1. beta-MoSi2 (space group P6222), interstitial N: DD-RSH-CAM (remark: this charge state isn't settled) nearest-neighbour N–Si distance, charge state -1 1.69 Å, nearest-neighbour N–Si distance, charge state -3 1.71 Å
2. GeSi₃ (space group P4̄m2, no. 115), interstitial N (Nᵢ), atomically ordered alloy: HSE06 hybrid DFT nearest-neighbour N–Si distance, charge state +1 1.71 Å, nearest-neighbour N–Si distance, charge state 0 1.74 Å, nearest-neighbour N–Si distance, charge state -1 1.64 Å